Simulation summary

## NaTlPtO4 (Imma)
r²SCAN results
average net Bader charge per Na atom: 0.89 e
average net Bader charge per Tl atom: 1.50 e
average net Bader charge per Pt atom: 1.62 e
average net Bader charge per O atom: -1.00 e

## Cl6 H1 I1 Tc1 (P1, triclinic)
r2SCAN+rVV10 results
average net Bader charge per Tc atom: 1.68 e
average net Bader charge per H atom: 0.42 e
average net Bader charge per I atom: 0.40 e
average net Bader charge per Cl atom: -0.42 e

## C$_{8}$H$_{5}$FeNO$_{2}$S (P$\bar{1}$, triclinic)
r2SCAN+rVV10 results
average net Bader charge per N atom: -1.30 e
average net Bader charge per H atom: 0.12 e
average net Bader charge per Fe atom: 0.90 e
average net Bader charge per C atom: 0.25 e
average net Bader charge per O atom: -1.20 e
average net Bader charge per S atom: 0.16 e

## Cl4 Fe1 Rb2 (I4/mmm, tetragonal)
r2SCAN+U+rVV10 results
average net Bader charge per Rb atom: 0.87 e
average net Bader charge per Fe atom: 1.37 e
average net Bader charge per Cl atom: -0.78 e

## Bi2 Ca1 O6 Tc1 (P2$_{1}$/c, monoclinic)
r²SCAN results
average net Bader charge per Ca atom: 1.59 e
average net Bader charge per Bi atom: 1.90 e
average net Bader charge per Tc atom: 2.09 e
average net Bader charge per O atom: -1.25 e

## Bi4 S7 Sn1 (P2$_{1}$/m, monoclinic)
r2SCAN+rVV10 results
average net Bader charge per Bi atom: 1.32 e
average net Bader charge per Sn atom: 1.12 e
average net Bader charge per S atom: -0.92 e

## Ba1 Ca1 F7 Sb1 (P2$_{1}$/c, monoclinic)
r²SCAN results
average net Bader charge per Ba atom: 1.76 e
average net Bader charge per Ca atom: 1.68 e
average net Bader charge per Sb atom: 2.21 e
average net Bader charge per F atom: -0.81 e

## Al4 Pd1 Ru1 Y2 (Amm2, orthorhombic)
r²SCAN results
average net Bader charge per Y atom: 1.64 e
average net Bader charge per Ru atom: -3.76 e
average net Bader charge per Pd atom: -3.18 e
average net Bader charge per Al atom: 0.91 e